zinc-blende ZnS(110), with one H2S for each top Zn, a third of them split into SH and H, reaction S-H* + SiH3(NiPr2) → S-SiH3* + HNiPr2 (first ligand exchange), 1.22 nm² cell / RPBE//r2SCAN+rVV10 (remark: r2SCAN+rVV10 missed its lab check on barriers; a barrierless path may exist; a lower path may exist; the reference surface relaxed to a lower form) / activation barrier (from the adsorbed state) 0.49 eV / transition-state energy (relative to the separated reactants) 0.89 eV / reverse barrier (from the adsorbed products) 0.31 eV
Al-N bond oxidation in an aqueous medium with Br$_{2}$ as the oxidizing agent (AlN represented by an Al(OH)$_{2}$(H$_{2}$O)-NH$_{2}$ cluster), 1 M etchant, +3 explicit H2O, multi-step oxidation / LC-ωPBE-D3(BJ)/SMD//B3LYP-D4 (remark: this method missed its lab check; includes the metal's uptake of water; the metal may hold too few waters) / Gibbs energy of the reactant complex relative to the separated reactants (25 °C) 24.2 kJ/mol / Gibbs energy of the first transition state relative to the separated reactants (N-Br forms, 25 °C) 99.1 kJ/mol / Gibbs energy of the first intermediate relative to the separated reactants (with the bond whole and no new group other than water on the metal, 25 °C) 38.5 kJ/mol / Gibbs energy of the second intermediate relative to the separated reactants (with the bond whole and no new group other than water on the metal after the oxidant has split, 25 °C) 11.6 kJ/mol / Gibbs energy of the product complex relative to the separated reactants (25 °C) 7.2 kJ/mol
monoclinic ZrO2 (P21/c), Al on Zr's site next to Sc on Zr's site, charge -1, spin 1/2, about C1 symmetry, nucleus: Zr with 7 O at 2.05 to 2.31 Å, 2.31 Å from the atom with the most spin / r2SCAN on HSE06 geometries (remark: this charge is never the stable one; the isotropic part lacks core polarization; in a test radical the isotropic part was over 25% off the all-electron value) / axial ⁹¹Zr hyperfine coupling b (A∥ = a + 2b) 0.61 MHz
hydroxylated α-cristobalite SiO$_{2}$(101) (single silanols, 4.9 OH/nm²), Sb atom (in C2H6O2Sb; bonded to 2 O, and to O of the surface) of the adsorbed product of the step O-Sb(OEt)2* + H2O → O-Sb(OH)(OEt)* + EtOH (earlier: Sb(OEt)3 binds at O-H and loses OEt as EtOH), adsorbed at an areal density of 0.61/nm² / r2SCAN ΔSCF on r2SCAN+rVV10 geometries (remark: its lab check passed, but had no case like this; its calibration, in a metal, may not carry over; the product may have lower forms; less sure, as electrons probably drifted into a level that the hole pulls down) / core-level Sb 3d5/2 binding energy (from the vacuum level of the adsorbate-free surface, calibrated to one measured line) 536.81 eV
gas-phase dissociative electron attachment e⁻ + Y(NMe2)2(OH) → Y(NMe2)2⁻ + OH / CCSD(T)//ωB97X-D3(BJ) (remark: not checked against measurements) / thermochemical threshold energy at 0 K 4.50 eV
C-type lanthanum oxide, Al-on-La substitution, Wyckoff position 24d, coordinated by 6 O at an average distance of 2.45 Å / HSE06 hybrid DFT (remark: the carriers may be the host's own; a charge may not be stable; a further charge may be stable) / highest stable charge 2 e
amorphous In-Zn oxide (In:Zn = 2:1), Zn atom (bonded to 5 O; 3.79 Å from the defect) at an O vacancy holding one H (charge +1; as H on metal; the missing O was bonded to 3 In and 1 Zn; nearest metals In at 2.0 Å, Zn at 2.2 Å, In at 2.2 Å, In at 2.7 Å and Zn at 3.3 Å) / HSE06 on r2SCAN geometries (remark: such values missed their lab check; a learned potential made the glass) / quadrupole coupling C_Q of ⁶⁷Zn 19.8 MHz
GaAl3P4 (P-43m), Ru on Al's site, an ordered alloy / HSE06 hybrid DFT (remark: a charge may not be stable) / lowest stable charge -2 e
boron phosphide (BP) (F$\bar{4}$3m, No. 216), under uniaxial tension along [100], all other stress components relaxed / r2SCAN meta-GGA (remark: past the first instability in r2SCAN) / volume change (at 30% tensile strain) 29.0 % / volume change (at 32.5% tensile strain) 31.6 % / volume change (at 35% tensile strain) 33.8 % / volume change (at 37.5% tensile strain) 36.3 % / volume change (at 40% tensile strain) 37.5 %
threefold-coordinated Si with two O and one Ge neighbours near the SiO$_{2}$/Ge(001) interface, 1.1 Å into the amorphous SiO2 from interface 2, total charge 0, reaction: Si• + HCl → Si-Cl + H / LC-ωPBE (remark: one path at one site in one model; the products have a lower arrangement; not checked against measurements) / reverse barrier 0.28 eV / reaction energy (final less initial state) -0.09 eV
zinc-blende silicon carbide, Fe-on-Si substitution, 3C polytype, charge 0, spin 2, about C3v symmetry, nucleus: Si with 4 C at 1.86 to 1.89 Å, 3.09 Å from the atom with the most spin, mean of 6 alike / HSE06 hybrid DFT (remark: may be spin-contaminated; the isotropic part lacks core polarization) / isotropic ²⁹Si hyperfine coupling a -5.47 MHz / axial ²⁹Si hyperfine coupling b (A∥ = a + 2b) -0.78 MHz
short-circuited Ag(110)/Pca2_1-Hf$_{0.5}$Zr$_{0.5}$O$_{2}$(001)/Ag(110) heterostructure, single-domain ordered-alloy film of 8 cation layers, abrupt interfaces, fcc-Ag coherently strained to the film, cubic fluorite as the polarization reference / r2SCAN+rVV10 (remark: the same calculation in HSE06 missed its lab check; the electrode is strained by up to 6.8%; an electrode reconstructed) / electron barrier (interface that the polarization points away from) 2.72 eV / electron barrier (interface that the polarization points toward) 2.25 eV / hole barrier (interface that the polarization points away from) 1.92 eV / hole barrier (interface that the polarization points toward) 2.39 eV
boron nitride (BN) (F$\bar{4}$3m, No. 216), recoiling B atom, primary knock-on atom with 4 bonds to N, initial kinetic energy 117 eV, directed along [0.27 -0.77 1], 48° from head-on with a bonded neighbor, aimed 0.6 Å wide of the B atom 2.5 Å ahead, one 184-atom simulation at 0 K / r2SCAN meta-GGA (remark: not checked against measurements) / energy stored in the relaxed damage 15.50 eV
non-crystalline In-Zn oxide of metal composition In:Zn = 5:1, In atom (bonded to 5 O; to 6 O without the defect; 3.52 Å from the defect) at an O vacancy holding one H (charge -1; as H on metal; the missing O was bonded to 3 In; nearest metals In at 1.9 Å, In at 2.0 Å, In at 3.4 Å, In at 3.5 Å and Zn at 3.5 Å) / r2SCAN meta-GGA (remark: not checked against measurements; a learned potential made the glass; it may ionize in a larger cell; metals trap two of the electrons, and in HSE06 such forms are almost never as stable as charge +1; without the cell's charged background, about 0.2 eV higher per unit of positive charge; with the core hole its sign may differ) / initial-state In 1s binding-energy shift (relative to its element's mean in the defect-free film) 0.00 eV / initial-state In 1s binding-energy shift (relative to the same atom without the defect) -0.04 eV
elementary step Si$_{2}$Cl$_{6}$* → SiCl$_{2}$SiCl$_{3}$* + Cl* on the Cl-precovered (7.8 per nm²) Si-terminated NbSi$_{2}$(10$\bar{1}$2) surface, lateral cell area: 1.53 nm² / optB88-vdW//rev-vdW-DF2 (remark: the same calculation in rev-vdW-DF2 missed its lab check on clean surfaces' barriers; the surface itself rearranges; counts from the reactant's rearranged layer; only an estimate, as no saddle converged; it binds differently on the clean surface) / energy of the transition state less that on the clean surface, both relative to the gas 1.94 eV
bare MgO(100), surface Mg atom (bonded to 5 O, and to Cl of the adsorbate; 0.1 Å above the adsorbate-free surface's top heavy atom) beside the adsorbed product of the step TiCl4 → TiCl3* + Cl*, coverage 0.71 per nm² / PBEsol ΔSCF on r2SCAN+rVV10 geometries (remark: its lab check passed, but had no case like this; the product may have lower forms) / core-level Mg 2p3/2 binding-energy shift (relative to the substrate's own line) 0.77 eV
CH$_{3}$CH(CH$_{3}$)NH$_{2}$/NiAl(100) (Al-terminated) / detailed balance with unit sticking on optB88-vdW//rev-vdW-DF2 (remark: the same calculation in rev-vdW-DF2 missed its lab check on binding energies) / log10 of the desorption rate constant in s⁻¹ (200 °C) 1.2 / log10 of the desorption rate constant in s⁻¹ (300 °C) 3.9 / log10 of the desorption rate constant in s⁻¹ (400 °C) 5.8
IrAl (Pm-3m), Br migration by the interstitial mechanism, under 1 bar each of HBr and H2, as if the solution stayed dilute and no compound formed / PBEsol + harmonic transition-state theory on rescaled r2SCAN geometries and vibrations (remark: not checked against measurements; the real crystal is probably full of vacancies, unlike this ideal one; the small cell strains the interstitial, raising its energy; the small cell strains the saddle, raising its energy) / log10 of the permeability in atoms/(m s) (100 °C) -141.3 / log10 of the permeability in atoms/(m s) (400 °C) -70.8 / log10 of the permeability in atoms/(m s) (800 °C) -38.0
bare W(110), C atom (bonded to O and Ru, and to 3 W of the surface) of intact adsorbed RuCpEt(CO)2, coverage 0.88 per nm² / PBEsol ΔSCF on r2SCAN+rVV10 geometries (remark: not checked against measurements) / core-level C 1s binding-energy shift (relative to C bonded to O and Ru in gaseous RuCpEt(CO)2, after adding the adsorbate-free surface's work function) -2.84 eV
amorphous InGaZnO_x (In/Ga/Zn molar ratio 1/4/1), O atom (bonded to 2 Ga and 1 Zn; 3.47 Å from the defect) at an O vacancy holding one H (charge +1; as H on metal; the missing O was bonded to 1 In, 1 Ga and 1 Zn; nearest metals Ga at 1.9 Å, In at 2.1 Å, Zn at 2.2 Å, Ga at 3.5 Å and Zn at 3.6 Å) / LAK on r2SCAN geometries (remark: such values missed their lab check; a learned potential made the glass) / quadrupole coupling C_Q of ¹⁷O 4.69 MHz
amorphous InGaZnO_x (In/Ga/Zn molar ratio 4/1/1), O atom (bonded to 1 In, 1 Ga and 1 Zn; 2.66 Å from the defect) at an O vacancy (charge +2; the missing O was bonded to 2 In and 1 Zn; nearest metals In at 2.3 Å, Zn at 2.4 Å, In at 2.6 Å, Zn at 2.9 Å and In at 3.1 Å) / LAK on r2SCAN geometries (remark: such values missed their lab check; a learned potential made the glass) / quadrupole coupling C_Q of ¹⁷O 4.77 MHz
pristine Co(0001), surface Co atom (bonded to 9 Co, and to O of the adsorbate; 0.1 Å above the adsorbate-free surface's top heavy atom; one of 2 alike) beside intact adsorbed tBuCOOH, adsorbed at an areal density of 1.19/nm² / r2SCAN on r2SCAN+rVV10 geometries / Bader charge of Co (ground state) 0.13 e / Bader charge of Co (with the core hole, counting its charge) 0.02 e / local spin moment of Co (ground state) 1.89 μB / local spin moment of Co (with the core hole) 0.55 μB
anatase TiO2 (I41/amd) with W on 3.12% of the Ti sites (9.1×10²⁰ cm⁻³), periodic array of neutral dopants, at the undoped r2SCAN lattice, no spin-orbit coupling / TASK on r2SCAN geometries (remark: not checked against measurements; the Fermi level is uncertain) / Fermi level above the conduction band edge 0.440 eV
Zn-doped Ge (Fd-3m, 3.12 at.% substitutional Zn, 1.4×10²¹ cm⁻³), non-SOC calculation, ordered array of neutral impurities, host at its undoped r2SCAN lattice constants, conduction band edge defined at L / r2SCAN meta-GGA (remark: the same calculation in HSE06 missed its lab check; the band edge that is followed isn't the host's outermost in this method) / computed change in the band gap on doping (between the host-like band edges) -0.145 eV